PBEsol on HSE06 geometries predicts that the Cr_Hf defect in monoclinic HfO2 (P21/c, monoclinic) (charge 0, spin 1, about C1 symmetry, nucleus: O with 1 Cr at 1.89 Å and 2 Hf at 2.06 Å, 1.89 Å from the atom with the most spin) has an isotropic ¹⁷O hyperfine coupling a of 1.00 MHz, an axial ¹⁷O hyperfine coupling b (A∥ = a + 2b) of 3.57 MHz, a quadrupole coupling eQVzz/h of ¹⁷O of -3.15 MHz and a net spin on the atom (in its Voronoi cell) of 0.034 electrons.